{"compound": "InGa5P2Sb4", "space_group": "P3m1", "method": "SOGGA", "E_f [eV/atom]": -0.06}